First-principles data

HSE gives Cl on C's site next to a vacancy of C in 4H-SiC in P63mc (in its lowest form at each charge) (remark: not checked against measurements) a change in formation energy at a hydrostatic volume change of -1.5% (charge +3, Fermi level at the valence band top) of 190 meV, a change in formation energy at a hydrostatic volume change of +1.5% (charge +3, Fermi level at the valence band top) of -198 meV, a change in formation energy at -2% biaxial strain in the (001) plane (charge +3, Fermi level at the valence band top) of 232 meV, a change in formation energy at +2% biaxial strain in the (001) plane (charge +3, Fermi level at the valence band top) of 39 meV, a change in formation energy at -1% strain under uniaxial stress along [100] in the most favourable orientation (charge +3, Fermi level at the valence band top) of 197 meV and a change in formation energy at +1% strain under uniaxial stress along [100] in the most favourable orientation (charge +3, Fermi level at the valence band top) of 47 meV.
r²SCAN predicts that an O atom (neighbours Ga at 1.87 Å (which has 5 O), In at 2.09 Å (6 O), In at 2.19 Å (4 O), In at 2.40 Å (6 O); 3.58 Å from the defect) at an O vacancy (charge +1; the missing O was bonded to 2 In and 1 Ga; nearest metals In at 2.0 Å, Ga at 3.1 Å, In at 3.1 Å, Ga at 3.2 Å and Ga at 3.2 Å) in indium gallium oxide (amorphous, 1 In per 1 Ga) (remark: a learned potential made the glass; this form is never the stable one in HSE06) has a net s spin on the atom (in its PAW sphere) of 0.008 electrons and a net p spin on the atom (in its PAW sphere) of 0.060 electrons.
HSE06 on r2SCAN geometries gives an O atom (bonded to 1 Ga and 3 Zn; 3.47 Å from the defect) at interstitial H (charge -1; as a hydroxyl; nearest metals Ga at 2.3 Å, Ga at 2.5 Å, Ga at 2.6 Å, Zn at 3.1 Å and Zn at 3.1 Å) in gallium zinc oxide (amorphous, 1 Ga per 2 Zn) (remark: such values missed their lab check; a learned potential made the glass; metals trap two of the electrons, and in HSE06 such forms are almost never as stable as charge +1) a quadrupole coupling C_Q of ¹⁷O of 1.47 MHz.
RPBE-D3//r2SCAN+rVV10 gives acetylacetone (enol) adsorbed on a free monolayer of WS2 (coverage 0.72 per nm², intact) (remark: not checked against measurements) an adsorption energy (negative if bound) of -0.57 eV.
r2SCAN-D4//ωB97X-D3(BJ) gives RhCl⁺ formation from gas-phase RhFCl (e⁻ + RhFCl → RhCl⁺ + F + 2e⁻) (remark: not checked against measurements) a thermochemical threshold energy at 0 K of 13.00 eV.
ωB97X-D3(BJ) gives gaseous TaFCl4⁻ (doublet, anion of: tetrachlorofluorotantalum) a zero-point energy of 0.181 eV, a lowest harmonic wavenumber of 66 cm-1 and a highest harmonic wavenumber of 651 cm-1.
ωB97M-V//PBE0-D3(BJ) gives gaseous V(OSiMe3)4 a ground-state spin multiplicity of 2.
r²SCAN gives Rh substituting for W in amorphous W36Si14N50 (mean over sites) (remark: not checked against measurements; a learned potential made the glass; other atoms move most in some hops; the glass settled further at some sites; sites were chosen for an easy hop of the host's atom) a barrier to hop into a neighbouring W vacancy of 1.01 eV.
ωB97X-D3(BJ) predicts that the gas-phase protolysis Ni(CH2CHCH2)Cp + N2H4 → Ni(NH2NH)Cp + CH3CHCH2 has an activation entropy at 298 K and 1 bar (from separated reactants, singlet path) of -161.0 J/(mol K) and a zero-point contribution to the activation enthalpy (from separated reactants, singlet path) of -8.3 kJ/mol.
r2SCAN + a Boltzmann size-effect model gives B33 ZrAl ((101) top surface, current along [10-1], single crystal with fully diffuse surfaces) (remark: not checked against measurements; its bulk resistivity comes from a calculation that missed its lab check) a square-wire resistivity at 295 K (5 nm wide) of 67.7 μΩ cm, a square-wire resistivity at 295 K (10 nm wide) of 49.2 μΩ cm and a square-wire resistivity at 295 K (20 nm wide) of 40.3 μΩ cm.
harmonic transition-state theory on rev-vdW-DF2 gives the dissociation of adsorbed C2H6 into adsorbed C2H5 and H on the Al/Co-terminated CoAl(110) surface (remark: this method missed its lab check on barriers) a log10 of the forward rate constant in s⁻¹ (200 °C) of 6.7, a log10 of the forward rate constant in s⁻¹ (300 °C) of 7.5, a log10 of the forward rate constant in s⁻¹ (400 °C) of 8.1, a log10 of the backward rate constant in s⁻¹ (300 °C, per site at unit coverages) of 5.5 and a log10 of the reaction probability per collision from the gas (300 °C) of -4.6.
r2SCAN ΔSCF on HSE06 geometries gives a Si atom (bonded to 4 O at 1.61 to 1.63 Å; 5.5 Å into the amorphous SiO2 from the interface) in a stack of SiO2/Si0.75Ge0.25(110) system with the in-plane lattice parameter fixed to that of Si (remark: atoms' shifts narrowly missed their lab check; one small model of the interface; the frozen core made Si's shifts 12% too large in test molecules; includes this model's interface dipole) a core-level Si 2p binding-energy shift (relative to the mean line inside the Si0.75Ge0.25) of 3.98 eV.
r²SCAN predicts that Co segregated at the Σ9 (114)[1-10] symmetric tilt grain boundary in bcc W (substituting on the most open W site, one solute atom per 0.85 nm²) (remark: this method missed its lab check) has a segregation energy from a substitutional site in bulk W (negative if bound) of -0.05 eV.
r2SCAN+rVV10 predicts that initially bare monoclinic HfO2(-111), after replacing 1.5 O per nm² by 2 Cl each (1.31 nm² cell) has a mean Bader charge (added Cl bonded to 2 Hf) of -0.70 e and a mean Cl-Hf bond length (added Cl bonded to 2 Hf) of 2.663 Å.
DD-RSH-CAM gives gallium on the magnesium site (Ga_Mg) in rutile magnesium difluoride in P42/mnm (remark: the host's gap may be too wide; this method missed its lab check) a transition level above valence band (+1/-1) of 10.58 eV and a transition level below conduction band (+1/-1) of 3.62 eV.
LDA gives polar orthorhombic (Pca21) ZrO2 with Y on 6.25% of the cation sites and compensating vacancies on 1.56% of the O sites ((111) film at +2% biaxial strain, one quasi-random Zr30Y2O63 cell, uniform polarization reversal with oxygen crossing the cation planes, through Pbcm) (remark: the same calculation in r2SCAN+rVV10 missed its lab check; real films switch at far lower fields) an intrinsic coercive field from the path's steepest slope (forward) of 18.4 MV/cm and an intrinsic coercive field from the path's steepest slope (backward) of 17.0 MV/cm.
r2SCAN+rVV10 predicts that the reaction H* + H* → H2(g) (recombinative desorption) at neighbouring atoms of two dimers in one row (Si-H and Si-H) on otherwise clean Si0.25Ge0.75(001)-(2×1) coherently strained to Si (−3.0% strain) (2.36 nm² cell) (remark: a state with two lone dangling bonds may have a lower, spin-polarized form; one random arrangement of the alloy) has a zero-point correction to the reaction energy (to the separated products) of -0.16 eV.
r²SCAN gives W substitutionals on Si sites at the (011) TB in C54 TiSi2 (0.88 solute atoms per nm², with a the shortest axis and c the longest) a shortest W-Si distance of 2.45 Å, a shortest W-Ti distance of 2.57 Å, a Bader charge of the W solute of -0.27 e and an expansion normal to the boundary, relative to the clean one of 0.04 Å.
r²SCAN predicts that wurtzite GaN with Gd on 8.33% of the cation sites ((0001) film at -2% biaxial strain, one quasi-random Ga44Gd4N48 cell) (remark: the same calculation in r2SCAN+rVV10 missed its lab check) has an optical permittivity perpendicular to c of 5.52 and an optical permittivity along c of 5.80.
r2SCAN+rVV10 predicts that the reaction MoOCl4 → MoOCl3* + Cl* on amorphous WO3 slab with a surface OH density of 4.1 per nm², modeling the native oxide on tungsten (1.46 nm² cell) (remark: this method missed its lab check on barriers; one patch of a glass that a learned potential made) has an activation barrier (from the adsorbed state) of 0.67 eV and a transition-state energy (relative to the separated reactants) of -0.31 eV.
PBEsol (partly with r2SCAN force constants) + T-matrix and Boltzmann transport gives molybdenum on the boron site (Mo_B) in zinc blende boron monophosphide (charge +1, 2 unpaired electrons, no free-carrier scattering, 1e20 defects/cm³) (remark: the same calculation in r2SCAN missed its lab check on dopants that give free carriers; leaves out scattering by the defect's spin or reorientation; from a small supercell, whose images affect the defect strongly) a mean phonon-defect scattering rate from the mass change alone (1.5 THz) of 0.34 ns⁻¹, a mean phonon-defect scattering rate from the mass change alone (2 THz) of 1.3 ns⁻¹, a mean phonon-defect scattering rate from the mass change alone (3 THz) of 12 ns⁻¹, a mean phonon-defect scattering rate from the mass change alone (4 THz) of 120 ns⁻¹, a mean phonon-defect scattering rate from the mass change alone (6 THz) of 130 ns⁻¹ and a mean phonon-defect scattering rate from the mass change alone (8 THz) of 72 ns⁻¹.
r²SCAN predicts that wurtzite AlN with Dy on 33.3% of the cation sites (stress-free, one quasi-random Al32Dy16N48 cell, uniform polarization reversal through the layered hexagonal structure) (remark: not checked against measurements) has a switching barrier of 232.1 meV per formula unit, an energy of the reversed state relative to the start, with the dopants left in place of 2.1 meV per formula unit and a spontaneous polarization (half the charge switched along c) of 107.7 μC/cm².
LDA on r2SCAN+rVV10 geometries gives the short-circuited WN(0001)/Pca2_1-Hf0.5Zr0.5O2(111)/WN(0001) heterostructure with each electrode terminated by its W plane (6 cation planes thick, ordered alloy, NiAs-type WN strained to fit the film, abrupt single-domain model, polarization counted from cubic fluorite) (remark: the same calculation in r2SCAN+rVV10 missed its lab check; includes any change in the interface's bonding) a change in the electron barrier on polarization switching (pointing away from the electrode minus toward it) of -0.57 eV.
scalar-relativistic r2SCAN gives the isolated neutral K–Os diatomic system (lowest electronic state found, head-on collision, by centre-of-mass energy) (remark: not checked against measurements) a distance of closest approach (at 300 eV) of 0.843 Å, a distance of closest approach (at 1000 eV) of 0.613 Å and a distance of closest approach (at 3000 eV) of 0.4339 Å.
r²SCAN predicts that Cu migration by the vacancy mechanism in CoSi2 in Fm-3m (on Si's site, paired with a vacancy of Si) (remark: a structure wasn't relaxed in its final electronic state) has a Bader charge of Cu (in the lowest state) of 0.08 e, a magnetic moment of Cu (in the lowest state) of 0.0 μB, a relaxation volume (in the lowest state) of -4.1 Å³, a shortest Cu-Co distance (in the lowest state) of 2.33 Å and a shortest Cu-Si distance (in the lowest state) of 2.57 Å.
RPBE//rev-vdW-DF2 gives the reaction acac* + CH3OH* → Hacac* + CH3O* on Pt(111) (Hacac: acetylacetone (enol), acac: acetylacetonate) (remark: the top lies below the separated reactants or products) an activation barrier from the separately adsorbed reactants of 0.35 eV.
GGA-PBEsol predicts that Pt_4/ML-MoS2 (ML = monolayer) (lowest form found, unreacted with the surface) (remark: the same calculation in r2SCAN+rVV10 missed its lab check) has a binding energy per atom against isolated adatoms (positive if bound) of 0.71 eV, an energy to detach one atom as an isolated adatom of 1.69 eV, an energy per atom relative to the bulk metal of 2.10 eV and an energy to split into adsorbed clusters of 2 and 2 atoms of 2.19 eV.
r2SCAN ΔSCF on r2SCAN+rVV10 geometries predicts that a C atom (bonded to 2 H and C, and to Ga of the surface) of intact adsorbed (3-dimethylaminopropyl)dimethylindium on bare a-InGaZnO4 (coverage 0.86 per nm²) (remark: not checked against measurements; one small patch, and a learned potential made the glass; partly dissociated, with a bond stretched by over 18%; at best metastable, as a reacted form is lower) has a core-level C 1s binding-energy shift (relative to C bonded to 2 H, C and In in gaseous InMe2(dmp)) of 0.49 eV, an initial-state part of the C 1s shift (relative to C bonded to 2 H, C and In in gaseous InMe2(dmp)) of 1.61 eV and a final-state (screening) part of the C 1s shift (relative to C bonded to 2 H, C and In in gaseous InMe2(dmp)) of -1.12 eV.
r²SCAN gives an O atom (bonded to 2 In, 1 Ga and 1 Zn; to 2 In and 1 Zn without the defect; 2.94 Å from the defect) at an O vacancy holding one H (charge -1; as H on metal; the missing O was bonded to 3 In; nearest metals In at 2.1 Å, In at 2.1 Å, In at 2.2 Å, Ga at 3.3 Å and In at 3.3 Å) in amorphous In-Ga-Zn oxide (In:Ga:Zn = 2:1:2) (remark: such values missed their lab check; a learned potential made the glass; metals trap two of the electrons, and in HSE06 such forms are almost never as stable as charge +1) a quadrupole coupling C_Q of ¹⁷O of -3.25 MHz and a field-gradient asymmetry η of 0.83.
RPBE ΔSCF on r2SCAN+rVV10 geometries gives an S atom (bonded to H and C, and to Ir of the surface) of intact adsorbed EtSH on bare Ir(111) (coverage 0.98 per nm²) (remark: not checked against measurements) a core-level S 2p3/2 binding-energy shift (relative to S bonded to H and C in gaseous EtSH, after adding the adsorbate-free surface's work function) of -0.23 eV.
r2SCAN on r2SCAN+rVV10 geometries predicts that one H2O molecule in densified amorphous SiO2 (at one cell's bottleneck, in a ring of 10 Si and 10 O atoms, centred 2.01 Å from the nearest atom of the undisturbed glass, closest contact H to O 1.87 Å) (remark: not checked against measurements; the glass is a bond-switching model; a lower path may be missing) has a barrier to permeation (highest point of the easiest path through the glass, relative to the free gas) of 0.76 eV and a barrier to diffusion (highest point of the easiest path through the glass, relative to the lowest site) of 1.14 eV.
r2SCAN+rVV10 predicts that the reaction MoF6 → MoF5* + F* (dissociative adsorption) on adsorbate-free Ru(0001) (1.01 nm² cell) has a Mo-F distance at the transition state (a bond that the reaction breaks) of 2.20 Å and a lower bound on the transition state's imaginary frequency of 57 cm-1.